Computed values

Formula; System; Theory; Result
aqueous species Ce(C4H5NO4)(H2O)6⁺; "tricapped trigonal prismatic, doublet, ligand bound by 1 amine N and 2 carboxyl O; ligand, in any protonation state: L-aspartate"; ωB97M-V/SMD//B3LYP-D4 with no outer waters; "highest occupied orbital eigenvalue εH -8.631 eV; ε_LUMO (orbital may be diffuse) 0.315 eV; ΔG_solv (implicit solvent) -609.2 kJ/mol; dipole moment μ about the centre of mass 32.32 D"
[Ru(NO3)2(OH)(H2O)3] species in an aqueous medium; "octahedral, doublet, ligand bound by 2 O; ligand, in any protonation state: nitrate"; ωB97M-V/SMD//B3LYP-D4 with no outer waters; "highest occupied orbital eigenvalue εH -9.457 eV; ε_LUMO (orbital may be diffuse) -0.913 eV; ΔG_solv (implicit solvent) -151.4 kJ/mol; total dipole μ_tot 14.77 D"